Calculated properties

r²SCAN predicts that Zr2Cr3Si5 (Ima2) has a density ρ of 5.12 g/cm³, an E_hull (compound itself excluded from the hull) of 174 meV/atom, an energy of cohesion of 4.88 eV atom⁻¹ and an electronic DOS g(E_F) of 0.49 per eV per atom. r2SCAN+rVV10 predicts that Mn2TeCl2 (I-4m2) has a formation energy per atom of -1.1 eV atom⁻¹. HSE06 gives Ca7Ru2O12 (R32) a magnetization M of 0.0 Bohr magnetons per atom. r²SCAN gives Cr2Mn3H5 (P-3m1) a magnetization M of 0.0 Bohr magnetons per atom.